{"compound": "Cs2SnGeBr6", "space_group": "P4/mmm", "system": "1/1 SL", "method": "r2SCAN", "volumetric mass density [g cm⁻³]": 4.222, "mean nearest-neighbour distance [Å]": 3.039, "lattice parameter along the a axis [Å]": 5.687, "c lattice constant [Å]": 11.39, "average distance from Sn to its 6 nearest neighbors [Å]": 2.877, "average distance from Ge to its 6 nearest neighbors [Å]": 2.813}
{"compound": "indium monotelluride (InTe)", "system": "two-dimensional (2D) nanosheet, 180°-twisted bilayer, Te-on-Te stacking", "method": "PBE+D3(BJ)", "conduction band minimum below the vacuum level [eV]": 3.93}
{"compound": "zirconium titanium nitride (ZrTiN)", "space_group": "Pmn21", "method": "PET-MAD-S 1.6 (machine-learned potential)", "mean atomic volume [Å3/atom]": 14.2}
{"compound": "CsSnIBr2", "space_group": "P4/mmm", "method": "r2SCAN", "electron effective mass m* [mₑ]": 0.09}
{"compound": "HfSSe", "system": "two-dimensional (2D) nanosheet, 180°-twisted bilayer, S-on-S stacking", "method": "PBE+D3(BJ)", "ionization energy [eV]": 5.69}
{"compound": "intermetallic Ta4MoWCo2", "space_group": "P4/mmm", "system": "1/1 SL", "method": "PET-OMat-S (machine-learned potential)", "Hill-averaged shear modulus G_H [GPa]": 87.37, "VRH-averaged elastic modulus E [GPa]": 229.2}
{"compound": "tungsten tetraboride (WB4)", "space_group": "Immm", "method": "PBEsol", "lattice parameter along the a axis [Å]": 2.957, "unit-cell parameter b [Å]": 4.952, "c lattice constant [Å]": 5.773, "volumetric mass density [g cm⁻³]": 8.921, "mean nearest-neighbour distance [Å]": 1.872, "average distance from W to its 12 nearest neighbors [Å]": 2.275, "expt.": "WB4 (P63/mmc): density = 10.158 g/cm³"}
{"compound": "tungsten disulphide (WS2)", "system": "two-dimensional (2D) nanosheet, 2L, θ = 180°, S-over-hollow registry", "method": "LDA", "calculated E_g^dir [eV]": 1.978}
{"compound": "HfSnCO", "space_group": "R3m", "method": "r2SCAN", "volumetric mass density [g cm⁻³]": 7.933, "mean nearest-neighbour distance [Å]": 2.222, "lattice parameter along the a axis [Å]": 3.305, "c lattice constant [Å]": 21.59, "average distance from Sn to its 6 nearest neighbors [Å]": 2.828}
{"compound": "galena (lead(II) sulfide)", "method": "GW (G0W0 from PBE)", "calculated band gap [eV]": 0.85, "expt.": "band gap = 0.41 eV (bulk)"}
{"compound": "magnesium zinc cadmium telluride (MgZnCd2Te4)", "space_group": "P-4m2", "system": "2/2 SL", "method": "PBEsol", "mean atomic volume [Å3/atom]": 32.4}
{"compound": "Al2AsP", "space_group": "R3m", "system": "2 + 2 superlattice", "method": "SevenNet-0 (machine-learned potential)", "formation energy from the elements [eV per atom]": -0.57}
{"compound": "GeSb2Se4", "system": "two-dimensional (2D) nanosheet, untwisted bilayer, Se over a subsurface Se site of the other layer", "method": "rev-vdW-DF2", "lattice parameter along the a axis [Å]": 4.004, "mean nearest-neighbour distance [Å]": 2.788, "thickness between the outermost atoms [Å]": 23.57, "centre-to-centre interlayer spacing [Å]": 13.11}
{"compound": "CuAu-ordered InGaSb2", "system": "1/1 SL", "method": "optB86b-vdW", "remark": "doubtful", "Debye temperature Θ_D from the average sound velocity [K]": 206.7}
{"compound": "Ga2TeSe", "system": "two-dimensional (2D) nanosheet, bilayer, parallel stacking, Te over Ga", "method": "PBE+D3(BJ)", "bilayer E_bind per unit area [J m-2]": 0.297}
{"compound": "Li2BiSbS4", "space_group": "P4/mmm", "system": "1/1 SL", "method": "MACE-MPA-0 (machine-learned potential)", "elastic stiffness c44 [GPa]": 25.53, "Poisson's ratio ν_H in the Hill approximation": 0.271, "polycrystalline longitudinal elastic wave velocity v_l [km s⁻¹]": 4.744, "transverse elastic wave velocity in the polycrystal [km s⁻¹]": 2.660, "Debye temperature Θ_D from the average sound velocity [K]": 319.4}